We ran optB86b-vdW on an antiparallel bilayer of CdI2-type ZnCl2 on H-MoTe2 in AbA BaC stacking (sites lettered from the bottom, anions in capitals, strained to a common lattice) (remark: not checked against measurements) and found that its dipole potential step (upper vacuum relative to lower vacuum) is 128.9 mV, its interlayer shear mode (SM) frequency for rigid layers is 15.4 cm^-1 and its LB mode frequency (rigid-layer approximation) is 30.8 cm^-1.
We ran r2SCAN+rVV10//rev-vdW-DF2 on the reaction cyclo[CH(SiI2)CHCHCHCH]* → cyclo[CH(SiI)CHCHCHCH]* + I* on Si-terminated Mo3Si(110) (remark: not checked against measurements) and found that its surface reaction energy ΔE, each adsorbate in its own cell is 0.14 eV.
We ran scalar-relativistic LDA on the bromine–rhodium neutral-atom pair in isolation (lowest electronic state found, spin-unrestricted) (remark: the basis may hold a barely bound electron too tightly; unlike r2SCAN's) and found that its N_α − N_β at R = 0.35 Å is 2 and its N_α − N_β at R = 0.4 Å is 0.00.
When the second intermediate in the aqueous cleavage of the Si-N bond of Si(CH2SiH3)(OH)2-NHSiH3 (a cluster model of SiCN) by water (helped by H3PO4) (3 further explicit waters, etchant at 1 mol/L, associative path; at this point: adduct) is calculated with ωB97M-V/SMD//B3LYP-D4, the Si–N(leaving group) Wiberg bond index is 0.34, the IAO charge on the central Si atom is 1.74 e and the leaving N atom charge (IAO) is -0.94 e.
We ran DD-r2SCAN on interstitial Pt in β-Si3N4 (P63/m) (net spin 1 μB at charge +1 and 0 μB at charge 0) and found that its ε(+1/0) − E_v is 2.50 eV and its E_c − ε(+1/0) is 4.45 eV.
We ran DFT (r2SCAN) on a (211)-oriented Si surface (Fd-3m) (18.9 Å slab, relaxed in the 1×1 cell, a cut that shares one atomic plane's atoms between the two sides, for the Si atom 1.71 Å below the outermost atom) (remark: may depend on the slab's thickness; the slab may have begun to change phase, so it may depend on the thickness) and found that its out-of-plane displacement Δz from the bulk site (positive outward) is 0.13 Å, its lateral atomic relaxation from the bulk-truncated position is 0.13 Å, its Bader charge is 0.06 e and its minimum Si-Si distance is 2.406 Å.
We ran RPBE//rev-vdW-DF2 on CH3CH2CH on the Si-terminated IrSi(011) surface (axes b < a < c) (remark: the same calculation in rev-vdW-DF2 missed its lab check) and found that its formation energy relative to CH4(g) and H2(g) is 2.81 eV.
We ran r2SCAN+rVV10 on the etch step *AlF3 + HCl(g) → *AlF3-Cl + H (on 1 O) (HCl splitting its H-Cl bond) on fluorinated α-Al2O3(0001), with 15.3 bridging F per nm² (1.37 nm² cell) and found that its TS Bader partial charge on the reacting O atom is -1.57 e, its TS Bader partial charge on the reacting Al atom is 2.62 e, its TS Bader partial charge on the reacting Cl atom is -0.61 e and its TS Bader partial charge on the reacting H atom is 0.49 e.
When a Ga atom (neighbours O at 1.82, 1.87, 1.90 and 1.90 Å; nearest metal Ga at 2.99 Å; 5.39 Å from the defect) at an O vacancy holding one H (charge 0; as H on metal; the missing O was bonded to 1 In and 3 Ga; nearest metals Ga at 2.1 Å, In at 2.1 Å, Ga at 2.3 Å, Ga at 2.4 Å and Ga at 3.3 Å) in amorphous In-Ga mixed oxide with a molar In-to-Ga ratio of 1:2 is calculated with LAK on r2SCAN geometries (remark: a learned potential made the glass; this form is never the stable one in HSE06), the atomic s spin population ρ_s in the PAW sphere is 0.004 electrons, the p component of the local spin magnetization in the PAW sphere is 0.004 electrons and the n_d↑ − n_d↓ in the atom's PAW sphere is 0.001 electrons.
We ran harmonic transition-state theory on RPBE//rev-vdW-DF2 on B2* → 2 B* on Mo(321) and found that its base-10 logarithm of the forward reaction rate constant in s⁻¹ at 200 °C is 2.1, its base-10 logarithm of the forward reaction rate constant in s⁻¹ at 300 °C is 4.0, its base-10 logarithm of the forward reaction rate constant in s⁻¹ at 400 °C is 5.4 and its common logarithm of the rate constant of the back reaction in s⁻¹ per site, at 300 °C and unit coverages is 5.6.
We ran DFT (PBEsol) on diffusion of interstitial Li in InGaZnO4 (P2/m) (with its cations ordered, path: the lowest for long-range travel along one line, charge +1) (remark: a rival form or path lies close; not checked against measurements) and found that its migration volume (positive if pressure raises the barrier) is 2.5 Å^3, its slope of migration energy vs. tensile biaxial strain in the (001) plane is 2 meV/% and its slope of the hopping barrier versus tensile strain for uniaxial loading along [100] is -36 meV/%.
When anatase TiO2 co-doped with 4 Ga and 4 Sb on Ti sites per 8 formula units (lowest arrangement found, stress-free, space group P2/c, the ideal anatase cell's axes a ≤ b) is calculated with DFT (PBEsol) (remark: not checked against measurements), the unit cell parameter a is 3.901 Å, the lattice parameter b is 3.901 Å, the lattice constant c is 9.649 Å, the cell volume divided by the number of formula units is 36.70 Å^3 and the maximum deviation from 90° of the angles between lattice vectors is 0.1 deg.
When an O atom (bonded to 3 In; 3.33 Å from the defect) at interstitial H (charge -1; as H on metal; nearest metals Ga at 1.5 Å, In at 2.3 Å, In at 2.9 Å, In at 3.1 Å and In at 3.3 Å) in amorphous In-Ga-Zn-O (In:Ga:Zn = 2:1:1) is calculated with DFT (r2SCAN) (remark: such values missed their lab check; a learned potential made the glass; usually not the lowest form at this charge; includes a lasting rearrangement of the glass), the oxygen-17 quadrupolar coupling C_Q is 3.70 MHz and the electric field gradient asymmetry parameter is 0.55.
We ran optB88-vdW//rev-vdW-DF2 on the reaction Ta((CH3)3CN)(N(CH3)2)2(NH)* → Ta((CH3)3CN)(HN(CH3)2)(N(CH3)2)N* on N-terminated ε-TaN(10-11) (remark: the same calculation in rev-vdW-DF2 missed its lab check) and found that its activation energy from the adsorbed reactant is 1.17 eV.
We ran PBE0-D3(BJ) on gaseous Ca(dmamp)2 (dmamp: 1-dimethylamino-2-methyl-2-propoxo) and found that its electric dipole moment is 3.68 D, its highest occupied molecular orbital (HOMO) energy is -5.85 eV, its calculated H-L gap is 5.35 eV, its ZPE is 1043.6 kJ/mol, its S°(298 K) is 648 J/(mol K) and its harmonic wavenumber of the most intense infrared absorption is 2989 cm^-1.
When wurtzite Al0.75Sc0.25N:O with 6.25% anion-site substitution and 2.08% of cation sites vacant for charge compensation ((0001) film at -3% biaxial strain, one quasi-random Al35Sc12N45O3 cell) is calculated with DFT (LDA) (remark: not checked against measurements), the a lattice parameter is 3.107 Å and the c is 5.093 Å.
When rs-MgO (16-f.u. supercell, 4 Mg replaced with Be) (one quasi-random cell, (001) film clamped to the lattice of VN, space group P1, pseudocubic axes a ≤ b) is calculated with DFT (LDA) (remark: the same calculation in PBEsol on the r2SCAN+rVV10 structure missed its lab check), the ε_∞ along a is 3.13, the electronic dielectric constant ε_∞ along b is 3.14 and the high-frequency dielectric constant along c is 3.15.
When the gas-phase reaction Ti(iPr)(OMe)3 → TiH(OMe)3 + propene is calculated with transition-state theory on ωB97M(2)//PBE0-D3(BJ) (remark: not checked against measurements), the log10[k∞(200 °C)/s⁻¹] is -4.0, the log10[k∞(300 °C)/s⁻¹] is -1.1 and the log10[k∞(400 °C)/s⁻¹] is 1.1.
We ran r2SCAN+rVV10//rev-vdW-DF2 on the reaction Ru(EtCp)2* → Ru(cyclo[C(CHCH3)CHCHCHCH])(EtCp)* + H* on Ru/Si-terminated CsCl-type RuSi(110) (remark: the same calculation in rev-vdW-DF2 missed its lab check) and found that its activation energy from the adsorbed reactant is 0.87 eV and its E_a,app (from the gas-phase reactant) is -0.20 eV.
We ran r2SCAN+rVV10 on Ga adatom on free-standing DV-graphene with 4 rim C atoms exchanged for O (where it lands) (remark: the spin state depends on the k-mesh) and found that its Hirshfeld moment on Ga is 0.00 μB and its total spin moment M_tot is 0 μB.
We ran a collision-limit estimate on CCSD(T)//PBE0-D3(BJ) on the gas-phase reaction Mg(OH)2 → Mg(OH) + OH (remark: not checked against measurements) and found that its log10 of the upper-bound first-order rate constant (s⁻¹) in the high-pressure limit at 200 °C is -33.1, its log10 of the upper-bound first-order rate constant (s⁻¹) in the high-pressure limit at 300 °C is -24.4 and its log10 of the upper-bound first-order rate constant (s⁻¹) in the high-pressure limit at 400 °C is -18.3.
We ran DD-PBE0 on HSE06 geometries on C on O's site next to a vacancy of O in monoclinic ZrO2 (P21/c) (charge -1, spin 1/2, on the O site with 4 Zr at a mean 2.21 Å and the O site with 3 Zr at a mean 2.09 Å, about C1 symmetry, nucleus: Zr with 6 O at 2.04 to 2.28 Å, with the most spin) (remark: not checked against measurements) and found that its ⁹¹Zr quadrupole coupling constant C_Q is -50.1 MHz.
When the gas-phase dissociative ionization e⁻ + n-C3F7I → n-C3F7⁺ + I + 2 e⁻ (parent molecule: heptafluoro-1-iodopropane) is calculated with B2GP-PLYP-D3(BJ)//ωB97X-D3(BJ) (remark: this method's mean absolute error is over its lab check's limit), the thermodynamic threshold energy at 0 K is 11.29 eV.
We ran r2SCAN + transition-state theory on a-Ga-Zn-O (Ga:Zn = 1:5) containing an H_i defect (150-atom sample no. 5) (remark: a learned potential made the glass; the activation energy is too high, to judge by measurements) and found that its activation energy of the defect's diffusivity at charge +1, 100 to 400 °C is 1.23 eV and its log10 of the frequency factor D_0 for diffusion in cm²/s, charge +1, 100–400 °C is -0.3.
We ran PBEsol ΔSCF on r2SCAN+rVV10 geometries on a Cl atom (in Cl2Hf; bonded to Hf) of the adsorbed product of the step O-H* + O-HfCl3* → (O)2HfCl2* + HCl (earlier: HfCl4 binds at O-H and loses Cl as HCl) on hydroxylated (-111) surface of monoclinic HfO2 with 2.3 terminal and 2.3 bridging OH groups per nm² (coverage 0.76 per nm²) (remark: not checked against measurements; the product may have lower forms) and found that its chemical shift ΔE_b of the chlorine 2p3/2 binding energy relative to chlorine bonded to hafnium in HfCl4 vapour is -1.92 eV.
When the reaction CH4* → CH3* + H* on Rh(111) precovered with 7.9 CH3 per nm² (1.01 nm² cell) is calculated with RPBE//rev-vdW-DF2 (remark: the layer rearranges into a higher form than its reference, and a lower one may exist; the barrier may be too high, as the path starts above the reactants' lowest state; the search may have missed a lower arrangement of the layer), the reverse reaction barrier with respect to separately adsorbed products is 0.35 eV.
We ran r2SCAN + harmonic transition-state theory on an O vacancy near the interface of amorphous Al2O3 on bixbyite In2O3(001) (5.2 Å into the amorphous Al2O3 from interface 1, total charge 0, reaction: the O vacancy + H2 → 2 H on its cations) (remark: one path at one site in one model; only H's modes are counted; no tunnelling; not checked against measurements) and found that its forward kinetic isotope effect, k_H/k_D, at 125 °C is 1.9, its forward kinetic isotope effect, k_H/k_D, at 400 °C is 1.9, its k_H/k_D for the reverse reaction at 125 °C is 1.4 and its k_H/k_D for the reverse reaction at 400 °C is 1.4.
When Pt2Te3 (R-3m) (r2SCAN structure) is calculated with LAK (remark: without dispersion, so weakly bound layers or chains may lie too far apart), the average carrier speed at the Fermi level is 6.24 ×10⁵ m/s.
We ran rev-vdW-DF2//r2SCAN+rVV10 on tricarbonyl(trimethylenemethane)ruthenium adsorbed on a full inhibitor layer of butylphosphonic acid (bound by BuPO3H2 + OH* → PC4H10O3* + H2O; 0.7 per nm²) on methylated amorphous SiO2 with 2.8 Si-CH3/nm² and 1.4 OH/nm² (model of SiOCH) (1.45 nm² cell) (remark: not checked against measurements; one patch of a glass that a learned potential made; the slab may have a lower form) and found that its E_ads of the molecule (negative = bound) is -0.51 eV.
We ran r2SCAN+rVV10 on Cd-substituted Pbca HfO2 (antipolar orthorhombic), Cd/(all cations) = 9.38%, compensating O vacancy site fraction = 4.69% (stress-free, one quasi-random Hf29Cd3O61 cell) (remark: not checked against measurements) and found that its min(a_pc, b_pc, c_pc) is 5.023 Å, its intermediate pseudocubic lattice constant is 5.097 Å and its maximum pseudocubic lattice parameter is 5.181 Å.
We ran LC-ωPBE-D3(BJ)/SMD//B3LYP-D4 on the aqueous oxidation of the Si-As bond of Si(OH)3-AsH2 (a cluster model of arsenic-doped silicon) by H2O2 (3 further explicit waters, etchant at 1 mol/L, multistep oxidation) (remark: this method missed its lab check; in ωB97M-V/SMD it lies below a neighboring minimum, so is no barrier from that side) and found that its free energy of TS1 (Si–O formation with H transfer) relative to the isolated reactants at 25 °C is 71.5 kJ/mol and its relative free energy of the second transition structure (H transfer) at 25 °C, with the sum of the isolated reactants set to zero is 69.0 kJ/mol.
We ran rev-vdW-DF2 on an ordered monolayer of the amine C12H27N (R-NH2 → RNH2*, R = dodecyl) on clean (100) facet of TiN (4.48 molecules per nm², 2 per cell) (remark: this kind of calculation missed its lab check; such changes were mostly too negative) and found that its work-function modification Δϕ due to the coating is -1.63 eV.